compound & space group & functional & volume dependence of the magnetic moment, ∂ln m/∂ln V & bulk modulus (K) [GPa] \\
\hline
Si3Ti2Zr3 & P6_3/mcm & r²SCAN & 3.83 & 138 \\
Y5Al2Sn & I4/mcm & r²SCAN & 1.31 & 56.7 \\
GeMn2Ni & P4/mmm & r²SCAN & 0.78 & 116 \\
As2ScTi2Zr & I4mm & r²SCAN & 1.53 & 127 \\
Zr3VRu4 & P4/mmm & r²SCAN & 1.93 & 200 \\
AgMn2S4 & Fd-3m & r²SCAN & 0.75 & 79.1 \\
BaAg2VSeS3 & P1 & r²SCAN & -0.36 & 35.6 \\
Al3C3Cr2V4 & C2/c & r²SCAN & 3.48 & 164 \\
Fe3Mn13 & Amm2 & r²SCAN & 0.70 & 87.5 \\
AgMn3(CO3)4 & R32 & r2SCAN+U & 0.16 & 94.8 \\
SeSnTi & P4/nmm & r²SCAN & 11.8 & 92.3 \\
AlIrO4 & Cmmm & r²SCAN & 0.34 & 246 \\